Calculated properties

Ga4InLiSe8 (P-42m) was studied in DFT (r2SCAN), where its average electron effective mass equals 0.17 m0.